First-principles data

| Crystal | Space group | System | Method | Remark | Result |
|---|---|---|---|---|---|
| monoclinic Al$_{8}$B$_{16}$Bi$_{7}$MoO$_{48}$ | #5 | - | r²SCAN | the magnetic order is undecided | net spin moment 0.04 Bohr magnetons per atom |
| tetragonal MgO$_{9}$Sr$_{2}$Zr$_{3}$ | #123 | - | r2SCAN+rVV10 | - | calculated bandgap energy 2.82 eV |
| cubic BiCu$_{3}$Ni$_{4}$O$_{12}$ | #204 | (110) facet | r²SCAN | - | surface energy γ 1.18 J m-2 |
| tetragonal In$_{2}$MgTe$_{4}$ | #82 | (001) facet | r²SCAN | - | surface energy γ 0.47 J m-2 |
| orthorhombic Ni$_{3}$Pt | #47 | (101) facet | r²SCAN | - | surface energy γ 1.83 J m-2 |
| orthorhombic Au$_{2}$Se$_{4}$SiSr | #23 | - | r2SCAN+rVV10 | - | modulus of rigidity 11 GPa; E-modulus 29 GPa |
| monoclinic B$_{3}$MoY | #11 | - | r²SCAN | - | mean atomic volume 11.5 Å^3/atom |
| wurtzite-derived orthorhombic N$_{2}$SnZn | #33 | - | r²SCAN | - | mean atomic volume 13.5 Å^3/atom |
| orthorhombic Ba$_{2}$CdP$_{2}$ | #36 | - | DD-r2SCANH with spin-orbit coupling | - | calculated bandgap energy 1.54 eV |
| tetragonal Hf$_{3}$Ru$_{4}$Ta | #123 | (214) facet | r²SCAN | - | work function φ 3.63 eV |
| triclinic Co$_{3}$Fe$_{4}$O$_{24}$P$_{6}$ | #2 | element: O, u: Fe 0.5 | r2SCAN+U with 0.5 eV on Fe | - | formation energy of a surface O vacancy 4.36 eV |
| NaNdPt4 | F-43m | - | r2SCAN+rVV10 | - | modulus of rigidity 72 GPa; E-modulus 189 GPa |
| hexagonal N$_{2}$Sc$_{3}$Si | #194 | - | r²SCAN | - | modulus of rigidity 114 GPa; E-modulus 274 GPa |
| orthorhombic IrNbZn | #62 | - | r²SCAN | - | modulus of rigidity 58 GPa; E-modulus 153 GPa |
| triclinic Ba$_{8}$Cr$_{7}$F$_{40}$Sb | #1 | - | r2SCAN+U | - | E$_{f}$ -3.56 eV atom⁻¹ |
| cubic ordered In$_{0.875}$Al$_{0.125}$As | #216 | (110) facet | r2SCAN+rVV10 | - | electron affinity E$_{ea}$ calculated with a semilocal XC functional 4.75 eV; ionization energy (IE) calculated with a semilocal XC functional 5.15 eV |